DFT results

Task: estimate the MACE-MPA-0 (machine-learned potential) result for Ba2YCo4O8 (Cmmm) (remark: without LO-TO splitting).
Answer: top zone-centre optical mode 504 cm-1

Q: What does PBEsol give for InAuTeSe (R3m, rhombohedral) (on the lattice of AuBiTeSe)?
A: The electronic density of states near the Fermi level (within about 0.2 eV) is 0.620 states/eV per atom and the average electron speed at the Fermi level is 6.304 10⁵ m/s.